the gas-phase reaction [YMe3]2 → 2 YMe3 was studied in ωB97M-V//PBE0-D3(BJ) (remark: not checked against measurements), where its Gibbs free energy of reaction at 700 K and 1 bar equals 76 kJ/mol.